Simulation summary

Task: estimate the GGA-PBEsol result for a single Mo adatom on Rh(111) under 1.5% of biaxial compression (remark: not checked against measurements).
Answer: hopping diffusion barrier in the easiest direction 0.415 eV

Task: estimate the r²SCAN+rVV10 result for Mo(110) + 7.2 Cl/nm² (adsorbed on the bare surface) (0.84 nm² supercell).
Answer: mean Bader charge before the modification (surface Mo bonded to 1 Cl of the added atoms) -0.07 e, mean Bader charge after the modification (surface Mo bonded to 1 Cl of the added atoms) 0.19 e, mean length of the intact back bonds to Mo before the modification (surface Mo bonded to 1 Cl of the added atoms) 2.695 Å and mean length of the intact back bonds to Mo after the modification (surface Mo bonded to 1 Cl of the added atoms) 2.685 Å